Calculated properties

Q: What does dielectric-dependent r2SCAN hybrid on r2SCAN geometries give for O_As at the Ga core of the vacancy-type Frank partial in GaAs (gallium arsenide) in F4̄3m, #216 (Burgers vector b = 1/3⟨111⟩, dislocation line ∥ ⟨110⟩, stacking fault plane (111), most stable core found, defect spacing along the line 16.0 Å) (remark: the same calculation in r2SCAN missed its lab check in Si; includes the potential of a charged line, which depends on the cell)?
A: The binding energy to the dislocation (positive if they attract, charge +1) is 0.97 eV.

Task: estimate the r2SCAN + one-dimensional multiphonon theory with HSE06 coupling result for a complex of a zinc atom occupying an aluminum lattice site and an aluminum vacancy in wurtzite aluminum nitride (total spin moment of 3 μB in the +1 charge state and 2 μB in the 0 charge state) (remark: the same atoms are lower as another defect; the spin is unsure; may be a broken-symmetry spin state; such values missed their lab check badly, and real capture can be far faster).
Answer: direct multiphonon capture cross-section at 300 K (hole capture at charge 0) 3.5e-15 cm²

Q: What does r2SCAN with HSE06 band edges give for a copper interstitial in rhombohedral LAO in R3̄c, #167 (remark: a lower state may be missing; less sure for a partly filled d or f shell; r2SCAN misplaces the host's 4f levels; the host's gap may be too narrow)?
A: The transition level above valence band (+3/+2) is 0.94 eV, the transition level below conduction band (+3/+2) is 4.38 eV, the transition level above valence band (+2/+1) is 2.34 eV and the transition level below conduction band (+2/+1) is 2.98 eV.

Task: estimate the optB88-vdW//rev-vdW-DF2 result for Cl loss from adsorbed NiCl₂ to give NiCl* and Cl* on the Al/Ni termination of NiAl(110) after preadsorption of 5.3 C₂H₅/nm² (lateral cell area: 0.94 nm²) (remark: the same calculation in rev-vdW-DF2 missed its lab check on clean surfaces' barriers; the layer has a lower arrangement that the search missed; the saddle has no imaginary mode on a rigid slab; counts from the reactant's rearranged layer; the top may be too high, as its layer is in a higher form than the reactant's).
Answer: energy of the transition state relative to the gas-phase reactant -2.26 eV and energy of the transition state less that on the clean surface, both relative to the gas 0.60 eV

Q: What does r2SCAN meta-GGA give for a complex of a carbon atom occupying a phosphorus lattice site and a tin atom occupying an indium lattice site in zinc-blende indium phosphide in F4̄3m, #216 (ground-state configuration in each charge state)?
A: The relaxation volume (charge 0) is -22.8 Å³, the slope of the formation energy with tensile biaxial strain in the (001) plane (charge 0) is 88 meV/%, the slope of the formation energy with tensile strain under uniaxial stress along [110] (charge 0, minimum over orientations) is 42 meV/% and the slope of the formation energy with tensile strain under uniaxial stress along [110] (charge 0, maximum over orientations) is 46 meV/%.

Q: What does r2SCAN meta-GGA give for an O atom (bonded to 1 In and 2 Ga; 3.23 Å from the defect) at an O vacancy holding one H (charge +1; as H on metal; the missing O was bonded to 1 In, 1 Ga and 1 Zn; nearest metals Ga at 1.8 Å, Zn at 2.3 Å, In at 2.6 Å, Ga at 3.2 Å and Zn at 3.3 Å) in amorphous In-Ga-Zn oxide (In:Ga:Zn = 1:2:1) (remark: not checked against measurements; a learned potential made the glass; without the cell's charged background, about 0.2 eV higher per unit of positive charge; with the core hole its sign may differ)?
A: The initial-state O 1s binding-energy shift (relative to its element's mean in the defect-free film) is 0.86 eV and the initial-state O 1s binding-energy shift (relative to the same atom without the defect) is 0.40 eV.

Task: estimate the HSE06 hybrid DFT result for a complex of an yttrium atom occupying an aluminum lattice site and the oxygen self-interstitial in sapphire (aluminum oxide) (charge -1, spin 1/2, about C1 symmetry, nucleus: O with 4 Al at 1.85 to 1.98 Å, 2.23 Å from the atom with the most spin) (remark: this charge is never the stable one).
Answer: net p spin on the atom (in its PAW sphere) 0.027 electrons

Q: What does r2SCAN+rVV10 on rescaled r2SCAN geometries give for an oxygen interstitial in MoP (molybdenum phosphide) in P6̄m2, #187 (in equilibrium with O₂ at 1 bar, compound phases excluded) (remark: not checked against measurements)?
A: The log10 of the solubility in O atoms per host atom (100 °C) is -7.3, the log10 of the solubility in O atoms per host atom (400 °C) is -6.3 and the log10 of the solubility in O atoms per host atom (800 °C) is -5.8.

Q: What does HSE06 hybrid DFT give for a tantalum atom occupying a hafnium lattice site in ordered Hf₀.₅Zr₀.₅O₂ in Pc, #7 (total spin moment of 0 μB in the -3 charge state and 1 μB in the -4 charge state) (remark: the host also self-traps holes; such energies were too low in their lab check)?
A: The vertical emission energy if radiative (hole capture at charge -4) is 4.28 eV.

Q: What does DFT (PBEsol) give for germanium atoms randomly occupying aluminum lattice sites in CuAl₂ (copper dialuminide) in I4/mcm, #140 (concentration 4% on the aluminum sublattice, 2.9 per 100 sites overall)?
A: The typical distance from Ge to the nearest Ge is 4.87 Å, the typical distance from Ge to the nearest Cu is 2.56 Å, the typical distance from Ge to the nearest Al is 2.61 Å, the typical distance from Cu to the nearest Cu is 2.41 Å, the typical distance from Cu to the nearest Al is 2.54 Å and the typical distance from Al to the nearest Al is 2.71 Å.

Q: What does r2SCAN on HSE06 geometries give for a complex of a titanium atom occupying a magnesium lattice site and an oxygen vacancy in rock-salt magnesium oxide (charge +1, spin 1/2, about C2v symmetry, nucleus: Ti with 5 O at 2.01 to 2.13 Å, part of the defect and with the most spin)?
A: The net spin on the atom (in its Voronoi cell) is 0.905 electrons.

Task: estimate the r2SCAN ΔSCF on r2SCAN+rVV10 geometries result for an N atom (in N2, which has no bond to the surface; bonded to N; one of 2 alike) of reacted N2O (split into N2 (with no bond to the surface) and O (on Si)) on Si(110):H with a single H on every topmost Si atom (adsorbed at a surface density of 0.80 × 10¹⁴ per cm²) (remark: not checked against measurements; other products may be lower; less sure, as electrons probably drifted into a level that the hole pulls down; a charge-transfer final state, so the main line may lie higher).
Answer: core-level N 1s binding-energy shift (relative to N bonded to N in gaseous N2O) -2.50 eV and final-state (screening) part of the N 1s shift (relative to N bonded to N in gaseous N2O) -2.52 eV

Q: What does PBEsol on r2SCAN geometries give for Na impurity in IrO₂ (iridium oxide) in P4₂/mnm, #136 (element-rich limits at μi = μi(pure element) or where a vacancy formation energy reaches zero, other compounds neglected) (remark: the same calculation in r2SCAN missed its lab check; this route is in doubt)?
A: The equilibrium activation energy of diffusion by Ir vacancies, from its most stable site (Ir-rich) is 6.89 eV and the equilibrium activation energy of diffusion by Ir vacancies, from its most stable site (O-rich) is 4.24 eV.

Q: What does HSE06 hybrid DFT give for a mercury atom occupying a silicon lattice site in 4H-silicon carbide (4H polytype, charge +1, spin 3/2, on the hexagonal site of Si, about C3v symmetry, nucleus: C with 4 Si at 1.88 to 1.89 Å, 2.87 Å from the atom with the most spin, mean of 6 alike)?
A: The principal ¹³C hyperfine value (smallest in size) is 1.70 MHz, the principal ¹³C hyperfine value (middle in size) is 1.83 MHz, the principal ¹³C hyperfine value (largest in size) is 8.12 MHz and the core-polarization part of the isotropic ¹³C hyperfine coupling is -2.33 MHz.

Q: What does rev-vdW-DF2 give for bilayer Al₂Se₃ in the α-In₂Se₃ structure with oppositely polarized layers (tetrahedral sides inward, AcBbA BcCaB stacking) (stacking listed bottom to top, anions in uppercase) (remark: not checked against measurements; sensitive to the choice of valence shells)?
A: The interlayer spacing between the facing atomic planes is 3.288 Å.

Task: estimate the RPBE result for Sn-for-W substitution at the (112)[11̄0] symmetric tilt grain boundary in WSi₂ with the C11b structure (one segregated atom for every 0.82 nm² of boundary) (remark: not checked against measurements).
Answer: segregation energy from a substitutional site in bulk WSi2 (negative if bound) (most stable site) -2.44 eV

Q: What does TASK give for V_O near the HfSiO₄/Si(001) interface (in amorphous HfSiO₄, 0.8 Å from interface 1 with the upper Si(001) face, site coordinated by 2 Si) (remark: one site in one model; one charge is only metastable; a nearby site is lower; a lower state of another sort isn't counted; a lower structure may be missing; the same calculation in HSE06 missed its lab check)?
A: The transition level above valence band of Si (+2/+1) is -0.32 eV and the transition level above valence band of Si (+2/0) is -0.71 eV.

Q: What does ωB97M-V/C-PCM//B3LYP-D4 give for the aqueous cleavage of the Si-C bond of Si(OH)F2-CH2SiH3 (a cluster model of SiC or SiCO) by water (helped by ethylenediamine) (extra explicit waters: 3, etchant: 1 M, mechanism: associative) (remark: this method missed its lab check; the change with temperature is unreliable)?
A: The log10 of the Eyring rate per bond in s⁻¹ (80 °C, 1 mol/L of etchant) is -7.6.

Task: estimate the r2SCAN meta-GGA result for an intact Hf-O bond near the interface of m-HfO₂(001) on amorphous SiO₂ (0.1 Å into the monoclinic HfO2 from interface 2, total charge 0, reaction: among the atoms of Hf-O + H2, a step that breaks Si-O and H-H and forms Si-H, Si-O and O-H) (remark: one path at one site in one model; a more direct path may be much lower; not checked against measurements).
Answer: energy of the transition state relative to the neutral site alone and H2 in the gas 2.21 eV

Task: estimate the binary-encounter-Bethe (BEB) theory on G0W0 levels//ωB97X-D3(BJ) result for gaseous GaBr3 (name: gallium tribromide) (remark: not checked against measurements).
Answer: electron energy at the peak of the ionization cross section 64 eV

Q: What does RPBE//rev-vdW-DF2 give for SiH₃N(CH₃)₂* scission to SiH₂N(CH₃)₂* + H* over Ni-terminated δ-phase Ni₂Si (100) (lattice axes b < a < c) carrying 5.7 preadsorbed CO per nm² (lateral cell area: 1.05 nm²) (remark: the layer rearranges into a higher form than its reference, and a lower one may exist)?
A: The energy of the transition state relative to the gas-phase reactant is -0.37 eV and the energy of the transition state less that on the clean surface, both relative to the gas is 0.70 eV.

Q: What does r2SCAN ΔSCF give for a complex of a magnesium atom occupying a scandium lattice site and a hydrogen interstitial in cubic scandia in Ia3̄, #206 (charge 0, on the Sc site with 6 O at 2.08 to 2.16 Å, atom: O with 3 Sc at 2.05 to 2.13 Å and 1 Mg at 2.09 Å, 2.1 Å from the defect) (remark: such values missed their lab check)?
A: The core-level O 1s binding-energy shift (relative to the perfect crystal) is -0.27 eV, the initial-state part of the O 1s shift (relative to the perfect crystal) is -0.36 eV and the final-state (screening) part of the O 1s shift (relative to the perfect crystal) is 0.09 eV.

Q: What does optB88-vdW on rev-vdW-DF2 geometries give for an ordered monolayer of the phosphonic acid C18H39O3P (R-PO(OH)2 → RPO3* + H2, R = octadecyl) on bare Ta(110) surface (3.72 molecules/nm², 2 per cell) (remark: not checked against measurements; noisy by about 0.05 eV)?
A: The work function of the uncoated surface is 4.99 eV.

Task: estimate the RPBE on r2SCAN+rVV10 geometries result for ferroelectric orthorhombic (Pca2_1) Hf₀.₅Zr₀.₅O₂(111) sandwiched between short-circuited Ir(111) electrodes (6 cation planes thick, ordered alloy, fcc Ir strained to fit the film, abrupt single-domain model, polarization counted from cubic fluorite, with 1/2 H added for each outermost cation at its top interface, polarized away from the top interface) (remark: not checked against measurements; includes any change in the interface's reconstruction).
Answer: energy change from the stoichiometric interface (relative to H2 at 0 K, uncorrected) -0.23 eV per H added

Q: What does HSE06 hybrid DFT give for N_O near the SiO₂/Al₀.₂₅Ga₀.₇₅N polar-face interfaces (depth 1.2 Å in a-SiO₂ from interface 2 with the N face (0001̄) of Al₀.₂₅Ga₀.₇₅N, site with 2 Si neighbours) (remark: one site in one model; includes a wider rearrangement of the stack; not converged with the cell's size; this method missed its lab check)?
A: The transition level above valence band of amorphous SiO2 (+1/-1) is 3.25 eV and the transition level below conduction band of amorphous SiO2 (+1/-1) is 4.22 eV.

Q: What does BEEF-vdW on rev-vdW-DF2 geometries give for an ordered monolayer of the phosphonic acid C7H9O3P (R-PO(OH)2 → RPO3H* + ½ H2, R = benzyl) on bare Au(111) surface (3.92 molecules/nm², 2 per cell) (remark: not checked against measurements; without the herringbone reconstruction)?
A: The reaction energy per molecule (from the uncoated surface and the gas, negative if favourable) is -0.15 eV and the work function of the uncoated surface is 5.39 eV.

Q: What does ωB97M-V//r2SCAN+rVV10 give for ZrCl₄ on the GaN(101̄0) surface, terminated by F on the outermost Ga and H on the outermost N, one per atom (coverage 1.01 per nm², reacted: ZrFCl4 (with F from the surface, on F and Ga)) (remark: not checked against measurements; other products may be lower)?
A: The reactive adsorption energy from the gas (negative if exothermic) is -1.83 eV.

Q: What does rev-vdW-DF2 give for OH* on F-precovered Ir(211), 14.6 F nm⁻² (lateral cell area: 1.09 nm²) (remark: the layer rearranges into a higher form than its reference, and a lower one may exist; the layer has a lower arrangement that the search missed)?
A: The shortest bond from adsorbate O to surface Ir is 2.06 Å and the O-H bond length within the adsorbate is 1.01 Å.

Task: estimate the ωB97M-V//ωB97X-D3(BJ) result for the gas-phase dissociation RhCp(CO)(thf)⁻ (in loosely held pieces) → RhCp(CO)⁻ + THF (thf: tetrahydrofuran) (remark: not checked against measurements).
Answer: dissociation energy at 0 K 0.36 eV

Q: What does r2SCAN ΔSCF give for Zn on Cu's site next to a vacancy of O in Cu2O in Pn-3m (charge -1, atom: O with 3 Cu at 1.84 to 1.86 Å and 1 Zn at 2.01 Å, 2.0 Å from the defect) (remark: such values missed their lab check)?
A: The initial-state part of the O 1s shift (relative to the perfect crystal) is -0.68 eV.

Q: What does RPBE on r2SCAN geometries give for rhodium diffusing by the vacancy mechanism in RuAl (ruthenium aluminide) in Pm3̄m, #221 (substitutional on the Al site, paired with V_Al) (remark: not checked against measurements; a lower, disordered structure isn't counted; the vacancy wasn't relaxed in its final electronic state; in the lowest pair an atom of Ru has filled the Al vacancy and left its own site empty)?
A: The solute-vacancy binding energy (positive if they attract) is 0.75 eV.

Q: What does HSE06 on r2SCAN geometries give for an In atom (bonded to 6 O at 2.06 to 2.30 Å) in amorphous In₂O₃ (quenched structure 6, no defects) (remark: such values missed their lab check, which had only other elements; a learned potential made the glass)?
A: The quadrupole coupling C_Q of ¹¹⁵In is 153 MHz.